Calculated properties

## PtGe3Ni2Si3 (Amm2), at 12 GPa
GGA-PBEsol results
remark: doubtful
electronic DOS in a window of about ±0.2 eV centered on the Fermi energy: 0.364 states/eV per atom

## Nb8Ru (I4/mmm)
GGA-PBEsol results
electronic DOS in a window of about ±0.2 eV centered on the Fermi energy: 0.929 states/eV per atom

## Ir3Ni3Ge2Si2 (Cm)
HSE results
electronic DOS in a window of about ±0.2 eV centered on the Fermi energy: 0.398 states/eV per atom

## WGaF6 (F-43m)
GGA-PBEsol results
electronic DOS in a window of about ±0.2 eV centered on the Fermi energy: 1.743 states/eV per atom

## nickel dioxide (P4_2/mnm)
MS0 results
electronic DOS in a window of about ±0.2 eV centered on the Fermi energy: 0.444 states/eV per atom
largest single-site spin moment (m_max): 0.137 μ_B

## SnTe2 (P63mc), -3% biaxial strain in the (0001) plane, other dimensions held
LDA (VWN) results
remark: doubtful
electronic DOS in a window of about ±0.2 eV centered on the Fermi energy: 0.513 states/eV per atom

## CoPtPd2Si5 (P3m1), +1.5% uniaxial strain along [0001]
AM05 results
electronic DOS in a window of about ±0.2 eV centered on the Fermi energy: 0.369 states/eV per atom

## CuScSeTe (R3m), on the lattice of CuGaSeTe
MN12-L results
electronic DOS in a window of about ±0.2 eV centered on the Fermi energy: 0.331 states/eV per atom

## W3NP (I4/mcm)
HSE results
electronic DOS in a window of about ±0.2 eV centered on the Fermi energy: 0.333 states/eV per atom

## CsCuTlBi (R3m)
r²SCAN results
electronic DOS in a window of about ±0.2 eV centered on the Fermi energy: 0.201 states/eV per atom
mean Fermi speed: 3.677 10⁵ m/s

## VTi2Si2C5 (P3m1), +3% biaxial strain in the (11-20) plane, other dimensions held
GGA-PBEsol results
electronic DOS in a window of about ±0.2 eV centered on the Fermi energy: 0.523 states/eV per atom
spin polarization near E_F: 26.97 %
largest single-site spin moment (m_max): 0.314 μ_B
average of the two in-plane principal stresses (tension taken as positive): 11.78 GPa

## In2GaTe2S (P4mm)
LAK results
electronic DOS in a window of about ±0.2 eV centered on the Fermi energy: 0.326 states/eV per atom

## HfMo2Mn (F-43m)
r²SCAN results
electronic DOS in a window of about ±0.2 eV centered on the Fermi energy: 0.792 states/eV per atom
mean Fermi speed: 3.999 10⁵ m/s

## Ba2LiAuIn4 (Amm2)
r²SCAN results
electronic DOS in a window of about ±0.2 eV centered on the Fermi energy: 0.453 states/eV per atom

## Nb2CoAl3 (R-3m)
N12 results
electronic DOS in a window of about ±0.2 eV centered on the Fermi energy: 0.777 states/eV per atom
VRH shear modulus G: 136.2 GPa
Young's modulus E in the Hill approximation: 326.1 GPa
elastic stiffness coefficient c11: 364.1 GPa
elastic stiffness coefficient c12: 55.24 GPa
elastic stiffness coefficient c13: 110.2 GPa

## CuInGaTe4 (P222)
LDA results
electronic DOS in a window of about ±0.2 eV centered on the Fermi energy: 0.558 states/eV per atom

## UNiSb2 (P4/nmm)
PBEsol+SOC results
remark: not the ground state
electronic DOS in a window of about ±0.2 eV centered on the Fermi energy: 1.445 states/eV per atom
largest single-site spin moment (m_max): 1.272 μ_B
largest magnitude of the atomic orbital moment μ_L: 2.141 μ_B

## Nb6Ga2C (I4/mmm)
LDA results
electronic DOS in a window of about ±0.2 eV centered on the Fermi energy: 0.646 states/eV per atom

## CdSnS (P3m1)
PBEsol+D3(BJ) results
electronic DOS in a window of about ±0.2 eV centered on the Fermi energy: 0.326 states/eV per atom
mean Fermi speed: 7.308 10⁵ m/s

## Cs2CuCl3Br (I4mm)
EV93 results
electronic DOS in a window of about ±0.2 eV centered on the Fermi energy: 0.519 states/eV per atom

## Pd4Ag (R-3m), +2% uniaxial strain along [11-20]
LDA results
remark: doubtful: the average over energy may be far from the value at the Fermi level itself, and can even change the other way
electronic DOS in a window of about ±0.2 eV centered on the Fermi energy: 1.718 states/eV per atom

## La3SnO2 (I4/mmm)
HSE12 results
electronic DOS in a window of about ±0.2 eV centered on the Fermi energy: 0.233 states/eV per atom

## Pd6BiAs (R-3m), +1.5% uniaxial strain along [0001]
r²SCAN results
electronic DOS in a window of about ±0.2 eV centered on the Fermi energy: 0.611 states/eV per atom
E_strained − E_unstrained: 1.730 meV per atom
applied uniaxial stress (σ > 0 for tension): 2.181 GPa

## Lu2CuO4 (I4/mmm), on the lattice of Gd2CuO4
r²SCAN results
electronic DOS in a window of about ±0.2 eV centered on the Fermi energy: 0.098 states/eV per atom

## Co4AgRu5 (P4/mmm)
GGA-PBEsol results
electronic DOS in a window of about ±0.2 eV centered on the Fermi energy: 1.252 states/eV per atom
spin polarization near E_F: -6.93 %
largest single-site spin moment (m_max): 0.888 μ_B

## Hg3Mg2Te5 (R-3m)
GGA-PBEsol results
remark: doubtful: the k-mesh, or the interpolation on it, may be too coarse
electronic DOS in a window of about ±0.2 eV centered on the Fermi energy: 0.469 states/eV per atom

## Ir3Al (I4/mcm)
LDA results
electronic DOS in a window of about ±0.2 eV centered on the Fermi energy: 0.812 states/eV per atom

## Ru8Ag (I4/mmm), on the lattice of Ni8Ag
GGA-PBEsol results
electronic DOS in a window of about ±0.2 eV centered on the Fermi energy: 0.679 states/eV per atom

## UNi5Al2 (I4/mmm)
LDA results
electronic DOS in a window of about ±0.2 eV centered on the Fermi energy: 1.131 states/eV per atom
spin polarization near E_F: 70.99 %
largest single-site spin moment (m_max): 0.879 μ_B

## CaFe2Si2 (I4/mmm), -1% uniaxial strain along [001]
r²SCAN results
electronic DOS in a window of about ±0.2 eV centered on the Fermi energy: 0.440 states/eV per atom
spin polarization near E_F: 39.15 %
largest single-site spin moment (m_max): 2.271 μ_B

## C15 ZrCr2 (Fd-3m), +1.5% biaxial strain in the (111) plane
LAK results
electronic DOS in a window of about ±0.2 eV centered on the Fermi energy: 0.568 states/eV per atom

## Nb2RuCo3 (R-3m)
r²SCAN results
electronic DOS in a window of about ±0.2 eV centered on the Fermi energy: 1.432 states/eV per atom